Calculated properties

crystal, symmetry, case, functional, remark, result, expt.
hexagonal close-packed technetium, -, -, vdW-DF-cx, -, density of states within about 0.2 eV of the Fermi level 0.977 states/eV per atom; mean Fermi velocity 5.201 10⁵ m/s, -
CuSO4 (copper sulphate), F-43m, -, PBE, -, density of states within about 0.2 eV of the Fermi level 0.966 states/eV per atom; spin polarisation near the Fermi level -98.57 %; largest spin moment on one atom 0.594 μB, "CuSO4 (Pnma): ordered moment 0.83 μB (for Cu, 4.2 K)"
Cu (copper), Fm-3m, +0.8% axial strain in the [111] direction, revTPSS, -, "density of states within about 0.2 eV of the Fermi level 0.295 states/eV per atom; mean Fermi velocity 11.02 10⁵ m/s; energy relative to the unstrained cell 0.363 meV/atom; uniaxial stress, positive in tension 1.723 GPa", -
Re2S3Se, P3m1, -, PBE+rVV10L, -, density of states within about 0.2 eV of the Fermi level 0.833 states/eV per atom, -
Mn3Co3Pt2, P4mm, "+2% biaxial strain in (001), no Poisson relaxation", PBEsol, not the ground state, density of states within about 0.2 eV of the Fermi level 0.900 states/eV per atom; spin polarisation near the Fermi level -39.69 %; largest spin moment on one atom 3.575 μB, -
δ-vanadium mononitride, -, -, PBE, -, density of states within about 0.2 eV of the Fermi level 0.832 states/eV per atom; mean Fermi velocity 4.354 10⁵ m/s, -
hexagonal close-packed elemental tin, -, P = 1.5 GPa, PBE, -, density of states within about 0.2 eV of the Fermi level 0.514 states/eV per atom, -
TiCo2Hg, Fm-3m, -, PBE, doubtful, density of states within about 0.2 eV of the Fermi level 0.405 states/eV per atom, -
SnMoSTe3, P3m1, using the TiMoSTe3 cell parameters, r²SCAN+rVV10, -, density of states within about 0.2 eV of the Fermi level 0.431 states/eV per atom, -
Ni3Cu3Sn2, R-3m, P = 10 GPa, r2SCAN, -, density of states within about 0.2 eV of the Fermi level 0.411 states/eV per atom, -
rock-salt NbC, Fm-3m, -, PBEsol, -, density of states within about 0.2 eV of the Fermi level 0.361 states/eV per atom; mean Fermi velocity 8.205 10⁵ m/s, -
CaZrCd4Sb4, P2/m, -, RPBE, doubtful, density of states within about 0.2 eV of the Fermi level 0.365 states/eV per atom, -
Pd3NiGeSi3, Pm, -, LDA, -, density of states within about 0.2 eV of the Fermi level 0.289 states/eV per atom, -
HfTiN2, P4/mmm, at 4 GPa, PBEsol, -, density of states within about 0.2 eV of the Fermi level 0.386 states/eV per atom; mean Fermi velocity 7.748 10⁵ m/s, -
Bi2Te3-type In2Te3, R-3m, on the lattice of Sb2Te3, r²SCAN+D3(BJ), -, density of states within about 0.2 eV of the Fermi level 0.337 states/eV per atom, -
NiCo2SiGe, P-6m2, +1.5% isotropic strain within the (0001) plane, LDA, -, density of states within about 0.2 eV of the Fermi level 0.990 states/eV per atom, -
WMoSe6, Amm2, -, vdW-DF-cx, -, density of states within about 0.2 eV of the Fermi level 0.455 states/eV per atom, -
L12 hafnium trialuminide, Pm-3m, -, LDA, -, density of states within about 0.2 eV of the Fermi level 0.447 states/eV per atom, -
Co2SiGe, P4/mmm, -2% axial strain in the [110] direction, LDA, -, "density of states within about 0.2 eV of the Fermi level 0.841 states/eV per atom; mean Fermi velocity 3.097 10⁵ m/s; spin polarisation near the Fermi level -30.34 %; largest spin moment on one atom 0.398 μB; energy relative to the unstrained cell -1.702 meV/atom; uniaxial stress, positive in tension 1.339 GPa", -
ThFe2, Fd-3m, using the ThOs2 cell parameters, AM05, -, density of states within about 0.2 eV of the Fermi level 1.245 states/eV per atom; spin polarisation near the Fermi level -52.28 %; largest spin moment on one atom 2.052 μB, -
SnMgS2, P4/mmm, -, rVV10, -, density of states within about 0.2 eV of the Fermi level 0.058 states/eV per atom, -
CaC2-type LuC2, I4/mmm, -, r2SCAN, -, density of states within about 0.2 eV of the Fermi level 0.223 states/eV per atom; mean Fermi velocity 10.44 10⁵ m/s, -
VMoS3Se, P3m1, using the TaMoS3Se cell parameters, LDA, -, density of states within about 0.2 eV of the Fermi level 0.339 states/eV per atom; spin polarisation near the Fermi level -34.58 %; largest spin moment on one atom 0.743 μB, -
TaAl2, P6/mmm, -, PBEsol, -, density of states within about 0.2 eV of the Fermi level 0.657 states/eV per atom; mean Fermi velocity 3.985 10⁵ m/s, -
CeFeCoGe2, I-4m2, -1% isotropic strain within the (001) plane, PBEsol, doubtful, density of states within about 0.2 eV of the Fermi level 1.137 states/eV per atom, -
Ir2PtCuAl4, Pm, -, PBE, -, density of states within about 0.2 eV of the Fermi level 0.456 states/eV per atom, -
AgCuAl, P3m1, -, PBE, -, density of states within about 0.2 eV of the Fermi level 0.307 states/eV per atom; mean Fermi velocity 9.152 10⁵ m/s, -
half-Heusler LuPtBi, F-43m, -, LDA (VWN), -, density of states within about 0.2 eV of the Fermi level 0.089 states/eV per atom, -
Co3Pd, Imm2, -, LDA, -, density of states within about 0.2 eV of the Fermi level 0.905 states/eV per atom; mean Fermi velocity 3.317 10⁵ m/s; spin polarisation near the Fermi level -68.08 %; largest spin moment on one atom 1.731 μB, -
ScBiFe2O6, R3, treated as non-magnetic, PBE, -, density of states within about 0.2 eV of the Fermi level 0.878 states/eV per atom, -
Ga4SeTe5, Cm, -, r2SCAN, doubtful, density of states within about 0.2 eV of the Fermi level 0.250 states/eV per atom, -
Bi2RuFeO6, R3, +0.5% isotropic strain within the (0001) plane, PBEsol, -, "density of states within about 0.2 eV of the Fermi level 0.671 states/eV per atom; spin polarisation near the Fermi level 20.79 %; largest spin moment on one atom 3.601 μB; energy relative to the unstrained cell 0.447 meV/atom; mean in-plane stress, positive in tension 1.210 GPa", -